Q: What does transition-state theory on HSE06-D3(BJ)//r²SCAN+rVV10 give for the reaction O-H* + Ru(tmm)(CO)3 → O-Ru(CO)3(tmm·H)* (Ru(tmm)(CO)3 = tricarbonyl(trimethylenemethane)ruthenium) at a full inhibitor layer of butanoic acid (bound by nPrCOOH + OH* → C4H7O2* + H2O; 3.4 per nm²) on amorphous SiO2 with 4.1 OH per 100 Å² of surface (1.45 nm² slab cell, gas phase at 10 Pa) (remark: not checked against measurements; an unconfirmed saddle; one patch of a glass that a learned potential made; the slab has a lower form; with estimated vibrations)?
A: The log10 of the first-order rate constant for reaction of the adsorbed species, in s⁻¹, at 250 °C is -6.8.